| Crystal | Space group | Case | Functional | Mean distance from C to 3 Mo neighbours (for the defect's C) [Å] |
|---|---|---|---|---|
| molybdenite (moly disulfide) | P6_3/mmc | C replacing S (C_S), 2H stacking, experimental cell dimensions, defect charge -1, trigonal C3v configuration | PBEsol | 2.033 |